First-principles data

Q: What does HSE06 on r²SCAN geometries give for an O atom (bonded to 3 Ga at 1.88 to 1.91 Å) in amorphous In-Ga-O with In:Ga = 1:2 (pristine, quenched model 4) (remark: such values missed their lab check; a learned potential made the glass)?
A: The ¹⁷O quadrupolar coupling constant C_Q is 6.36 MHz.

Q: What does r2SCAN give for an O atom (bonded to 3 In and 1 Zn; 2.87 Å from the defect) at an O vacancy (charge +2; the missing O was bonded to 2 In and 1 Ga; nearest metals Ga at 2.1 Å, In at 2.4 Å, In at 2.4 Å, Zn at 2.9 Å and In at 3.5 Å) in amorphous In-Ga-Zn-O (In:Ga:Zn = 10:1:1) (remark: such values missed their lab check; a learned potential made the glass)?
A: The ¹⁷O quadrupolar coupling constant C_Q is 1.22 MHz and the asymmetry parameter of the nuclear quadrupole interaction is 0.56.

Q: What does r2SCAN give for an O atom (bonded to 1 In and 3 Ga at 1.95 to 2.34 Å) in amorphous In-Ga-O with In:Ga = 2:1 (pristine, quenched model 3) (remark: such values missed their lab check; a learned potential made the glass; the sign means little, as η is near 1)?
A: The ¹⁷O quadrupolar coupling constant C_Q is -2.21 MHz and the asymmetry parameter of the nuclear quadrupole interaction is 0.98.

Task: estimate the r2SCAN result for an O atom (bonded to 2 In and 1 Zn; to 3 In and 1 Zn without the defect; 3.37 Å from the defect) at interstitial H (charge +1; as a hydroxyl; nearest metals In at 2.6 Å, In at 2.6 Å, Zn at 2.7 Å, Zn at 2.7 Å and In at 3.0 Å) in amorphous In-Ga-Zn-O (In:Ga:Zn = 5:1:6) (remark: such values missed their lab check; a learned potential made the glass).
Answer: ¹⁷O quadrupolar coupling constant C_Q 1.26 MHz and asymmetry parameter of the nuclear quadrupole interaction 0.70

Q: What does HSE06 on r²SCAN geometries give for an O atom (of a hydroxyl; neighbours Ga at 1.87 Å (which has 4 O), Ga at 2.26 Å (5 O), In at 2.32 Å (6 O); H at 0.993 Å; 0.99 Å from the defect) at interstitial H (charge +1; as a hydroxyl; nearest metals Zn at 2.3 Å, Zn at 2.4 Å, Ga at 2.4 Å, Ga at 2.5 Å and In at 3.0 Å) in amorphous In-Ga-Zn-O (In:Ga:Zn = 2:3:1) (remark: such values missed their lab check; a learned potential made the glass)?
A: The ¹⁷O quadrupolar coupling constant C_Q is -4.40 MHz and the asymmetry parameter of the nuclear quadrupole interaction is 0.69.

Task: estimate the LAK on r²SCAN geometries result for an O atom (bonded to 3 In and 1 Zn; 3.24 Å from the defect) at interstitial H (charge -1; as a hydroxyl; nearest metals Zn at 2.4 Å, In at 2.7 Å, In at 3.1 Å, Ga at 3.1 Å and Ga at 3.2 Å) in amorphous In-Ga-Zn-O (In:Ga:Zn = 4:1:1) (remark: such values missed their lab check; a learned potential made the glass; it may ionize in a larger cell; metals trap two of the electrons, and in HSE06 such forms are almost never as stable as charge +1; includes a lasting rearrangement of the glass).
Answer: ¹⁷O quadrupolar coupling constant C_Q -2.29 MHz

Q: What does r2SCAN give for an O atom (bonded to 3 Ga; 2.88 Å from the defect) at interstitial H (charge -1; as H on metal; nearest metals Ga at 1.7 Å, In at 1.8 Å, Ga at 2.3 Å, In at 2.8 Å and Ga at 3.6 Å) in amorphous In-Ga-O with In:Ga = 1:5 (remark: such values missed their lab check; a learned potential made the glass; usually not the lowest form at this charge)?
A: The ¹⁷O quadrupolar coupling constant C_Q is 3.15 MHz and the asymmetry parameter of the nuclear quadrupole interaction is 0.89.

Task: estimate the LAK on r²SCAN geometries result for an O atom (bonded to 3 In and 1 Ga; 2.55 Å from the defect) at interstitial H (charge -1; as H on metal; nearest metals Ga at 1.6 Å, Ga at 2.9 Å, In at 2.9 Å, In at 3.0 Å and Ga at 3.2 Å) in amorphous In-Ga oxide (In:Ga = 3:1) (remark: such values missed their lab check; a learned potential made the glass; usually not the lowest form at this charge).
Answer: ¹⁷O quadrupolar coupling constant C_Q 1.46 MHz

Q: What does LAK on r²SCAN geometries give for an O atom (bonded to 1 In and 2 Ga; 2.84 Å from the defect) at an O vacancy with one H 2.6 Å away (charge -1; as H on metal; the missing O was bonded to 2 In and 1 Zn; the metals nearest to the vacant site are In at 1.5 Å, In at 1.9 Å, Zn at 3.3 Å, Zn at 3.4 Å and Zn at 3.5 Å) in reduced-density amorphous InGaZnO4 (ρ = 5.53 g cm⁻³) (remark: such values missed their lab check; a learned potential made the glass; the structure isn't a minimum in HSE06; metals trap two of the electrons, and in HSE06 such forms are almost never as stable as charge +1)?
A: The ¹⁷O quadrupolar coupling constant C_Q is 5.02 MHz.

Q: What does HSE06 on r²SCAN geometries give for an O atom (bonded to 2 Ga; 3.36 Å from the defect) at an O vacancy (charge +2; the missing O was bonded to 3 Ga; nearest metals Ga at 2.3 Å, Ga at 2.3 Å, Ga at 2.5 Å, Ga at 3.1 Å and Ga at 3.1 Å) in amorphous Ga2O3 (a-Ga2O3) (remark: such values missed their lab check; a learned potential made the glass)?
A: The ¹⁷O quadrupolar coupling constant C_Q is 6.10 MHz.

Q: What does HSE06 on r²SCAN geometries give for an O atom (bonded to 2 In and 3 Zn at 2.08 to 2.29 Å) in amorphous In-Zn-O with In:Zn = 1:2 (pristine, quenched model 7) (remark: such values missed their lab check; a learned potential made the glass)?
A: The ¹⁷O quadrupolar coupling constant C_Q is -2.68 MHz.

Q: What does LAK on r²SCAN geometries give for an O atom (bonded to 1 Ga and 3 Zn; 3.42 Å from the defect) at an O vacancy (charge +2; the missing O was bonded to 4 Zn; nearest metals Zn at 2.2 Å, Zn at 2.5 Å, Zn at 2.6 Å, Ga at 3.3 Å and Ga at 3.6 Å) in amorphous In-Ga-Zn-O (In:Ga:Zn = 1:1:2) (remark: such values missed their lab check; a learned potential made the glass)?
A: The ¹⁷O quadrupolar coupling constant C_Q is 2.42 MHz.